First-principles data

HSE06 run on orthorhombic potassium chromium bromide (KCrBr₃) (space group Pnma, #62) finished: largest atom-resolved magnetic moment = 3.58 Bohr magnetons, magnetization = 0.31 T, energy change from FM to the most stable non-FM ordering = 0.0 meV per magnetic atom
r2SCAN run on hexagonal cesium vanadium bismuth telluride (CsV₃Bi₄Te) (space group P6/mmm, #191) finished: largest atom-resolved magnetic moment = 1.90 Bohr magnetons, Fermi-level spin polarization magnitude = 4 %
r2SCAN+U run on orthorhombic sodium nickel chromium fluoride (Na₂NiCrF₇) (space group Imma, #74) (remark: the magnetic order is undecided) finished: largest atom-resolved magnetic moment = 2.40 Bohr magnetons, magnetization = 0.09 T, energy change from FM to the most stable non-FM ordering = -5 meV per magnetic atom
r2SCAN+rVV10 run on orthorhombic rubidium nickel telluride (RbNi₃Te₃) (space group Fmmm, #69) (remark: the magnetic order is undecided) finished: largest atom-resolved magnetic moment = 0.53 Bohr magnetons, magnetization = 0.11 T, Fermi-level spin polarization magnitude = 31 %, energy change from FM to the most stable non-FM ordering = 0.0 meV per magnetic atom
r2SCAN run on RbMn2As2H (space group I4mm) finished: largest atom-resolved magnetic moment = 3.95 Bohr magnetons, magnetization = 0.00 T, energy change from FM to the most stable non-FM ordering = -449 meV per magnetic atom
r2SCAN+rVV10 run on Mn3Cr2S6 (space group C2/m) finished: largest atom-resolved magnetic moment = 4.17 Bohr magnetons, magnetization = 0.00 T, energy change from FM to the most stable non-FM ordering = -34 meV per magnetic atom
r2SCAN+U run on tetragonal Ba₄CrOsTc₂O₁₂ (space group P4/mmm, #123) finished: largest atom-resolved magnetic moment = 2.34 Bohr magnetons, magnetization = 0.00 T
r2SCAN+U run on K4Ni3F12 (space group I4/mmm) (remark: the magnetic order is undecided) finished: largest atom-resolved magnetic moment = 1.43 Bohr magnetons, magnetization = 0.00 T, Fermi-level spin polarization magnitude = 0.0 %, energy change from FM to the most stable non-FM ordering = -4 meV per magnetic atom
PBE run on cubic barium lead vanadium oxide (BaPbV₂O₆) (space group Fm3̄m, #225) finished: largest atom-resolved magnetic moment = 0.51 Bohr magnetons, magnetization = 0.00 T, Fermi-level spin polarization magnitude = 0.0 %, energy change from FM to the most stable non-FM ordering = -9 meV per magnetic atom
r2SCANh run on β-VTeO4 (space group P21/c) finished: largest atom-resolved magnetic moment = 0.70 Bohr magnetons, magnetization = 0.14 T, energy change from FM to the most stable non-FM ordering = 0.0 meV per magnetic atom
PBE run on tetragonal lithium zinc manganese telluride (LiZnMn₂Te₄) (space group I4̄, #82) finished: largest atom-resolved magnetic moment = 4.08 Bohr magnetons, magnetization = 0.43 T, Fermi-level spin polarization magnitude = 100 %, energy change from FM to the most stable non-FM ordering = 19 meV per magnetic atom
r2SCAN run on cubic zinc ruthenium oxide (ZnRu₂O₄) (space group Fd3̄m, #227) finished: largest atom-resolved magnetic moment = 0.71 Bohr magnetons, magnetization = 0.30 T, Fermi-level spin polarization magnitude = 100 %, energy change from FM to the most stable non-FM ordering = 30 meV per magnetic atom
r2SCAN+U run on CaFe2O4-type LiFeTiO₄ (space group Pnma, #62) finished: largest atom-resolved magnetic moment = 4.00 Bohr magnetons, magnetization = 0.00 T, energy change from FM to the most stable non-FM ordering = -1 meV per magnetic atom [measured: LiFeTiO4 (spinel, Fd-3m): saturation moment per atom 0.02 μB (quenched from 1000 °C)]
r2SCAN run on orthorhombic nickel(II) selenite (space group Pnma, #62) finished: largest atom-resolved magnetic moment = 1.64 Bohr magnetons, magnetization = 0.00 T, energy change from FM to the most stable non-FM ordering = -33 meV per magnetic atom [measured: ordered moment 2.11 μB (perovskite, for Ni, 2.3 K, neutron powder diffraction)]
r2SCAN run on orthorhombic chromium thorium selenide (CrThSe₃) (space group Pnma, #62) finished: largest atom-resolved magnetic moment = 3.46 Bohr magnetons, magnetization = 0.39 T, energy change from FM to the most stable non-FM ordering = 7 meV per magnetic atom
r2SCAN run on orthorhombic strontium europium oxide (Sr₃EuO₄) (space group Cmmm, #65) finished: largest atom-resolved magnetic moment = 6.67 Bohr magnetons, magnetization = 0.60 T, Fermi-level spin polarization magnitude = 90 %, energy change from FM to the most stable non-FM ordering = 5 meV per magnetic atom
HSE06 run on orthorhombic potassium tetrafluoroferrate(III) (space group Pmm2, #25) finished: largest atom-resolved magnetic moment = 4.05 Bohr magnetons, magnetization = 0.21 T, energy change from FM to the most stable non-FM ordering = -70.7 meV per magnetic atom
r2SCAN run on Rb2ReOF4 (space group Cmcm) finished: largest atom-resolved magnetic moment = 1.08 Bohr magnetons, magnetization = 0.00 T, energy change from FM to the most stable non-FM ordering = -340 meV per magnetic atom
r2SCAN run on hexagonal intermetallic Y₃In (space group P6₃/mmc, #194) finished: largest atom-resolved magnetic moment = 0.38 Bohr magnetons, magnetization = 0.18 T, Fermi-level spin polarization magnitude = 63 %, energy change from FM to the most stable non-FM ordering = 11 meV per magnetic atom
r2SCAN+U run on orthorhombic potassium vanadium oxide (KV₂O₅) (space group Cmme, #67) finished: largest atom-resolved magnetic moment = 0.68 Bohr magnetons, magnetization = 0.00 T, energy change from FM to the most stable non-FM ordering = -3 meV per magnetic atom
r2SCAN run on orthorhombic Li₂O₃(O₂) (space group Pmn2₁, #31) (remark: the magnetic order is undecided) finished: largest atom-resolved magnetic moment = 0.46 Bohr magnetons, magnetization = 0.00 T, Fermi-level spin polarization magnitude = 0.0 %, energy change from FM to the most stable non-FM ordering = 0.0 meV per magnetic atom
r2SCAN+rVV10 run on tetragonal RbV₂OSe₂ (space group P4/mmm, #123) finished: largest atom-resolved magnetic moment = 1.62 Bohr magnetons, magnetization = 0.00 T, Fermi-level spin polarization magnitude = 0.0 %, energy change from FM to the most stable non-FM ordering = -212 meV per magnetic atom
r2SCAN+rVV10 run on rhombohedral calcium manganese selenide (Ca₄MnSe₅) (space group R3̄m, #166) finished: largest atom-resolved magnetic moment = 4.50 Bohr magnetons, magnetization = 0.00 T, energy change from FM to the most stable non-FM ordering = -2 meV per magnetic atom
r2SCAN run on tetragonal cobalt nitride (Co₅N) (space group I4/m, #87) finished: largest atom-resolved magnetic moment = 1.77 Bohr magnetons, magnetization = 1.61 T, Fermi-level spin polarization magnitude = 36 %, energy change from FM to the most stable non-FM ordering = 75 meV per magnetic atom